Calculated properties

ordered Ga0.75Al0.25P (space group R3m, No. 160), (0001) in-plane biaxial strain of +2.4%, no out-of-plane cell relaxation | revTPSS | mean electron effective mass 0.19 m_e
GeO, sheet | rev-vdW-DF2 (remark: doubtful: it relaxed to a cell whose proportions differ from the given one's by over 8%) | mean electron effective mass 0.66 m_e
brannerite-type ZnV2O6, -3.6% [010] uniaxial strain | DFT-LDA (remark: doubtful) | mean electron effective mass 1.87 m_e
RbTlSnF6 (space group P3m1, No. 156), keeping the CsTlSnF6 lattice | AM05 | mean electron effective mass 1.92 m_e
ordered AlP0.25Sb0.25As0.5 (space group I-4, No. 82), biaxial ε∥ = +2.4%, (110) plane | r2SCAN meta-GGA (remark: doubtful) | mean electron effective mass 0.30 m_e
SnZnO2 (space group P4mm, No. 99) | PBE+D3 | mean electron effective mass 0.43 m_e
WGe3O8 (space group C2) | r2SCAN meta-GGA | mean electron effective mass 0.72 m_e
CsKHCl (space group P4mm, No. 99), +2.4% strain along the [001] axis, no transverse cell relaxation | optB88-vdW | mean electron effective mass 0.86 m_e
zinc-blende Si0.5Sn0.5, -1% [111] uniaxial strain | revPBE (remark: doubtful: the gap is so narrow that the bands may be inverted) | mean electron effective mass 0.02 m_e
NaMgBO3 (space group C2/c, No. 15), +1% [100] uniaxial strain | PBE+D3(BJ) | mean electron effective mass 0.46 m_e
Pb2F2ClBr (space group P4mm), -3% uniaxial strain along [100] | optB86b-vdW | mean electron effective mass 0.46 m_e
Pb2HfTiO6 (space group Pmm2) | rVV10+U | mean electron effective mass 0.32 m_e
YAlN2 (space group R-3m, No. 166) | AM05 | mean electron effective mass 0.30 m_e
ordered CdScAl0.5Ga0.5O4 (space group Pm, No. 6), keeping the Mg2Sc2AlGaO8 lattice | DFT (PBE) | mean electron effective mass 0.45 m_e
K3TaNb2O9 (space group Cm, No. 8) | DFT (PBEsol) | mean electron effective mass 0.48 m_e
RbBe2BO3F2 (space group R32), on the lattice of CsBe2BO3F2 | DFT (PBEsol) | mean electron effective mass 0.56 m_e